Task: estimate the DFT-r2SCAN result for Mg<sub>2</sub>AgGa<sub>9</sub> (space group P4/mmm).
Answer: Ag-4d N(E<sub>F</sub>) per eV per Ag atom 0.065, Ga-4s N(E<sub>F</sub>) per eV per Ga atom 0.11 and Ga-4p N(E<sub>F</sub>) per eV per Ga atom 0.24